DFT results

## Cs2SrPbF6 (Fm-3m)
PET-MAD-S 1.6 (machine-learned potential) results
remark: doubtful: the cell and its end members may not have kept one structure
energy of mixing from CsSrF3 and CsPbF3 in the Pm-3m structure: 5.077 meV/atom